First-principles data

| compound | space group | system | method | result |
|---|---|---|---|---|
| Pd$_{9}$Ni$_{2}$Au | No. 123 | under an applied pressure of 3 GPa | DFT (PBEsol) | DOS within ~0.4 eV of E$_{F}$ 1.480 states/eV per atom; spin polarisation in the vicinity of the Fermi level -31.61 %; largest on-site spin moment 0.816 μ_B; spin-orbit-induced magnetic anisotropy energy (positive for an easy axis) 0.003 meV/atom; magnetocrystalline anisotropy energy per unit volume (positive values favor an easy axis) 0.039 MJ/m³; μ$_{orb}$ of the most magnetic element 0.103 μ_B |
| Sr$_{4}$Pd$_{8}$Bi$_{3}$Sb | No. 42 | biaxially strained by +1.5% in the (010) plane | DFT (PBEsol) | DOS within ~0.4 eV of E$_{F}$ 0.476 states/eV per atom; strain-induced change in total energy 3.198 meV/atom; average in-plane stress (σ$_{xx}$ + σ$_{yy}$)/2 (tensile > 0) 1.414 GPa |